| Formula | Symmetry | Case | Functional | net magnetic moment μ [Bohr magnetons per atom] |
|---|---|---|---|---|
| CaFe3O4 | Pm-3m, No. 221 | ↑↑ spin arrangement | LDA | 1.50 |
| Co2Fe3Pt | P-3m1, No. 164 | - | PBEsol | 2.02 |